Compound	Case	Method	Remark	Result
NH2/NH-terminated β-Si3N4(0001) (6.0 NH2/nm², 6.0 NH/nm²)	etch step (*N)SiF3 + Cl2(g) → *NCl + SiClF3(g) (Cl2 breaking the last Si-N back bond; once the site has reacted with 2 HF; the site also has a dative bond), simulation cell of 1.50 nm²	transition-state theory on r2SCAN+rVV10	this method missed its lab check on barriers; a higher saddle may lie on the way; a lower path may exist; other bonds change too; the reference surface relaxed to a lower form	log10 reaction rate (s⁻¹ per free site, from gas, 1 Torr, 25 °C) -12.0; log10 reaction rate (s⁻¹ per free site, from gas, 1 Torr, 250 °C) -5.9; log10 reaction rate (s⁻¹ per free site, from gas, 1 Torr, 600 °C) -2.6; log10 of the rate constant in s⁻¹ for passage from the adsorbed state through the TS at 25 °C -8.2; log10 of the rate constant in s⁻¹ for passage from the adsorbed state through the TS at 250 °C 0.4; log10 of the rate constant in s⁻¹ for passage from the adsorbed state through the TS at 600 °C 4.9
OH-terminated α-cristobalite SiO2(101), 4.9 single SiOH/nm²	reaction O-Ni(acac)* + H2O → O-Ni(OH)* + Hacac (co-reactant's ligand exchange; following O-H* + Ni(acac)2 → O-Ni(acac)* + Hacac; the grafted Ni is bonded to one O and one OH of the surface), A = 1.63 nm² per surface cell	transition-state theory on r2SCAN+rVV10	this method missed its lab check on barriers; the products lie above the transition state; the saddle may be that of another motion	base-10 logarithm of the per-site rate (s⁻¹, per free site) of barrier crossing from the gas at 1 Torr and 200 °C -7.5; base-10 logarithm of the per-site rate (s⁻¹, per free site) of barrier crossing from the gas at 1 Torr and 300 °C -5.9; base-10 logarithm of the per-site rate (s⁻¹, per free site) of barrier crossing from the gas at 1 Torr and 400 °C -4.6; common logarithm of the rate constant in s⁻¹ for the adsorbed reactant to cross the barrier at 100 °C -10.6; common logarithm of the rate constant in s⁻¹ for the adsorbed reactant to cross the barrier at 200 °C -5.7; common logarithm of the rate constant in s⁻¹ for the adsorbed reactant to cross the barrier at 300 °C -2.4
Ge(110), with one H on each top Ge atom	etch step (*Ge)(*GeH)2GeF + H2O(g) → (*GeH)2GeF(OH) + *GeH (H2O breaking the Ge-Ge back bond), 1.36 nm² cell	transition-state theory on HSE06-D3(BJ)//r2SCAN+rVV10 with a ωB97M-V cluster correction	r2SCAN+rVV10 missed its lab check on barriers	log10 reaction rate (s⁻¹ per free site, from gas, 1 Torr, 25 °C) -18.7; log10 reaction rate (s⁻¹ per free site, from gas, 1 Torr, 250 °C) -9.7; log10 reaction rate (s⁻¹ per free site, from gas, 1 Torr, 600 °C) -4.7; log10 of the rate constant in s⁻¹ for passage from the adsorbed state through the TS at 25 °C -13.5; log10 of the rate constant in s⁻¹ for passage from the adsorbed state through the TS at 250 °C -3.0
H:Si(001)-2×1	reaction CH3(g) + H* → CH4(g) (abstraction by a radical) at a surface Si atom, in-plane supercell area of 2.36 nm²	transition-state theory on RPBE//r2SCAN+rVV10	r2SCAN+rVV10 missed its lab check on barriers	log10 reaction rate (s⁻¹ per free site, from the gas, 1 Torr, 400 °C) 3.6; log10 reaction rate (s⁻¹ per free site, from the gas, 1 Torr, 600 °C) 3.9; log10 reaction rate (s⁻¹ per free site, from the gas, 1 Torr, 800 °C) 4.2; log10 reaction rate (s⁻¹ per free site, from the gas, 1 Torr, 1000 °C) 4.4